Computed values

formula; symmetry; case; method; result; expt.
Sn₃Si₂; R3̄m; +2% equibiaxial strain in (0001), other strain components zero; GFN1-xTB (tight binding); "E_strain 9.886 meV per atom; ⟨σ_∥⟩ (tension positive) 2.684 GPa"; -
PdSrO₃; P6₃/mmc; in the BaPdO₃ lattice; DFT-PBEsol; conduction-band effective mass 1.05 mₑ; -
Pd2NiGe4; R-3m; on the lattice of Pd2NiSn4; HSEsol; calculated VBM–CBM gap 0.0 eV; -
Ru₅Ti₃; Cmmm; -; DFT (r2SCAN); average DOS within approximately ±0.2 eV of the Fermi level 0.930 states/eV per atom; -
Ag3HfF7; Cm; -; SevenNet-l3i5 (machine-learned potential); heat of formation -2.3 eV/atom; -
Ga₄C₂SSe; I4̄; -; DFT-PBEsol; conduction-band effective mass 0.26 mₑ; -
Al₂Zn₃S₅Se; R3; -; AK13; calculated VBM–CBM gap 3.7 eV; -
TiGe₂; I4/mmm; -; DFT (r2SCAN); "ρ_calc 6.661 g/cc; average nearest-neighbour interatomic distance 2.752 Å; a-axis lattice constant 3.356 Å; lattice parameter c 8.552 Å; average Ti-site bond length (10 nearest neighbors) 2.778 Å"; TiGe2 (TiSi2 type, Fddd): density = 6.69 g/cm³ (X-ray)